| formula | space group | case | method | remark | result |
|---|---|---|---|---|---|
| tetragonal MoNb₈ | #139 | - | PET-MAD-S 1.6 (machine-learned potential) | - | Voigt–Reuss–Hill shear modulus 20.89 GPa; Hill Young's modulus E_H 59.07 GPa; elastic stiffness c11 162.3 GPa; elastic stiffness c12 91.42 GPa; elastic stiffness c13 88.01 GPa; elastic stiffness c33 170.3 GPa |
| monoclinic BaHfN₄W | #11 | Se_{N} (site 1 of 3), 1-in-16 replacement | DD-RSH-CAM | - | calculated occupied-unoccupied gap 1.590 eV; cell spin magnetic moment 1 μB; maximum site-projected spin moment 0.510 μB |
| hexagonal BaSi₂ | #191 | (10-11) slab, 17.3-Å-thick slab | PBEsol | - | E_vac − E_F 3.21 eV |
| tetragonal AlMg₂Zn₂ | #127 | (100) slab, 9.9-Å-thick slab | HSEsol | doubtful: it includes the strain energy of another functional's geometry | surface energy σ 1.06 J/m² |
| HgZnTe2 | P63mc | - | r2SCAN | - | lattice constant a 4.478 Å; lattice parameter c 14.71 Å |
| greenockite (CdS) | - | Fe_{Cd}, 1-in-18 replacement | PBEsol+DMFT | - | largest lasting magnetic moment of any d shell in the paramagnetic regime 3.824 μB; largest instantaneous d-electron local moment 3.852 μB |
| rhombohedral CsLaSTe | #160 | (11-20) slab, 11.2-Å-thick slab | HSE06 | - | calculated band gap 2.38 eV |
| monoclinic Ga₂Ni₅Pt₂ | #12 | (001) slab, 11.0-Å-thick slab | PBEsol | - | DOS within ~0.2 eV of E_F 1.417 states/eV per atom |
| orthorhombic AuBa₈Cu₅Zn₂ | #42 | - | LDA | - | DOS within ~0.4 eV of E_F 0.768 states/eV per atom |
| cubic Mg₃Y | #221 | V_{Y}[0], 32-site supercell | r2SCAN | - | mean radial displacement of the defect's first coordination shell (positive outward) -0.076 Å; maximum change in position of a host atom 0.076 Å |
| GaAl6P4As3 | R3m | neutral As vacancy (site 2 of 3), 42-atom cell | M08-SO | - | calculated largest gap near E_F 1.350 eV; calculated occupied-unoccupied gap 0.000 eV; maximum site-projected spin moment 0.078 μB |
| Heusler ZrNi2Ga | Fm-3m | (110) surface, 10.7 Å film | rev-vdW-DF2 | doubtful: it includes the strain energy of another functional's geometry | surface energy σ 1.78 J/m² |